Formula, Symmetry, Case, Theory, Remark, Result
Cd₇MnSeTe₇, "Pmm2, orthorhombic", -, r²SCAN, -, net magnetization 0.31 μ_B/atom
Al₂IrMg₄Pt, "P6̄m2, hexagonal", biaxially strained by -1% in the (0001) plane, HSE06, -, calculated band gap 0.00 eV
Pt₆Ta₇, "R3̄m, rhombohedral", "uniaxial [112̄0] strain of -1.5%, laterally clamped", MACE-MPA-0 (machine-learned potential), -, E(ε) − E(0) 4.783 meV atom⁻¹; applied uniaxial stress (σ > 0 for tension) -6.298 GPa
C₃Si₂, "Imm2, orthorhombic", -, GFN1-xTB (tight binding), -, density of states within about 0.2 eV of the Fermi energy 0.203 states/eV per atom
GaNi₃, "I4/mmm, tetragonal", uniaxial strain ε = +1.5% along [110], r²SCAN, -, mean transverse normal strain -0.573 %
LaIr3Ni2, P6/mmm, -, MACE-MPA-0 (machine-learned potential), -, enthalpy of formation -0.41 eV per atom
AgCuIn, "I4/mmm, tetragonal", -, PET-MAD-S 1.6 (machine-learned potential), -, lowest q = 0 optical phonon frequency ν_opt (minus sign if imaginary) 52.98 cm⁻¹
PbSiC2, Pmm2, at 2 GPa, rev-vdW-DF2, doubtful, Fermi-surface average of vF 7.290 10⁵ m/s
FeMo₄W₅, "P4/mmm, tetragonal", at the lattice parameters of Nb₅Mo₄Fe, r²SCAN, -, net magnetization 0.24 μ_B/atom
Ni₆SbSi, "P4/mmm, tetragonal", -, HSE06, -, calculated band gap 0.00 eV
Al₅Te₆, "C2/m, monoclinic", -, r²SCAN, -, density of states within about 0.4 eV of the Fermi energy 0.269 states/eV per atom; isotropic shear modulus μ (Hill approximation) 31.77 GPa; E_VRH 78.90 GPa; VRH Poisson's ratio 0.242; aggregate compressional wave velocity VP 4.229 km/s; transverse wave speed cT in a polycrystalline solid 2.468 km/s
Cr₄Ta₅, "I4/mmm, tetragonal", biaxially strained by -2% in the (110) plane, PBEsol, -, calculated band gap 0.00 eV